First-principles data

CsRbBr2 [P4/mmm] by DFT (r2SCAN) -> bulk modulus K 16 GPa
ordered Sc$_{0.6}$Al$_{0.3}$In$_{0.1}$N [Pm] by PET-MAD-S 1.6 (machine-learned potential) -> bulk modulus K 213 GPa
ordered Zr$_{0.5}$Ti$_{0.5}$Si [Pmc2$_1$] by SevenNet-0 (machine-learned potential) -> bulk modulus K 144 GPa
Ti$_2$GeO$_6$ [C2] by MACE-MPA-0 (machine-learned potential) -> bulk modulus K 19 GPa